[DFT (r2SCAN)] Y2Co3 [Cmce], no spin: energy of formation = 0.07 eV per atom
[DFT (r2SCAN)] NaBC [P63/mmc]: density = 2.68 g/cm³, energy above competing phases = 25 meV/atom, cohesive energy = 5.08 eV/atom
[DFT (PBEsol)] CrFe3B2 [Fmm2]: energy of formation = -0.35 eV per atom
[DFT (r2SCAN)] CsLi5S3 [Cmcm]: energy of formation = -1.42 eV per atom
[DFT (r2SCAN)] Sc2TiSi [I-4]: energy of formation = -0.46 eV per atom
[vdW-DF3-opt2] RbKO [R-3m]: density = 3.04 g/cm³
[DFT (PBE)] Ni2SiAs [P21/m]: shear modulus = 42 GPa, Young's modulus = 114 GPa
[DFT (r2SCAN)] Pr5Si3O12N [Pm] (remark: 4f moments left out): net moment = 0.00 μB per atom
[r2SCAN+rVV10] Fe2RhCl6 [Pnnm]: volume = 19.8 Å³ per atom
[r2SCAN+rVV10] WO3 [R3c]: shear modulus = 36 GPa, Young's modulus = 85 GPa
[DFT (PBE)] LaMgSnH [P-6m2]: density = 5.50 g/cm³, energy above competing phases = -15 meV/atom, cohesive energy = 3.37 eV/atom
[DFT (r2SCAN)] Y3Co2Ge3 [Cmcm]: largest atomic moment = 1.32 μB, magnetisation = 0.00 T, size of the spin polarisation at Fermi level = 0.0 %, lead of parallel spins over the best other order = -5 meV per magnetic atom
[r2SCAN+rVV10] lutetium sesquitelluride [Fddd]: net moment = 0.00 μB per atom
[DFT (r2SCAN)] antimony sulfide iodide [F-43m]: density = 4.32 g/cm³, energy above competing phases = 37 meV/atom, cohesive energy = 2.58 eV/atom [measured: SbSI (phase not stated): density = 5.2 g/cm³ (X-ray)]
[DFT (r2SCAN)] Co2VO5 [Cc]: volume = 9.4 Å³ per atom
[r2SCAN0] boric oxide [P32]: calculated band gap = 11.95 eV [measured: B2O3 (amorphous): optical gap = 7.2 eV (UV absorption edge)]
[vdW-DF3-opt2] strontium diiodide [P-3m1]: net moment = 0.00 μB per atom
[DFT (PBE)] CaRhTe [P63/mmc]: net moment = 0.00 μB per atom
[DFT (r2SCAN)] YCu4Mn3O12 [Im-3]: volume = 9.7 Å³ per atom
[r2SCAN+rVV10] BiPoF [P-3m1]: net moment = 0.00 μB per atom
[r2SCAN with spin-orbit coupling] OsAsTe [P21/c]: spin splitting at the valence edge in r2SCAN = 0.000 meV, Rashba coefficient of the valence edge in r2SCAN = 0.00 eV Å, spin splitting at the conduction edge in r2SCAN = 0.000 meV, Rashba coefficient of the conduction edge in r2SCAN = 0.00 eV Å, valley splitting of the valence edge in r2SCAN = 0.000 meV
[DFT (r2SCAN)] rocksalt barium sulphide: net moment = 0.00 μB per atom
[hybrid DFT (HSE06)] Ca3Sm2Tc3O12 [P-1]: volume = 12.4 Å³ per atom
[DFT (r2SCAN)] LaAu3 [Cmcm]: volume = 22.4 Å³ per atom